Cu2F3 (Imm2) was studied in r2SCAN+U, where its worst-axis resistivity scaling figure of merit ρ_0 × λ equals 319 ×10⁻¹⁶ Ω m² and its spin polarization of the current equals -100 %.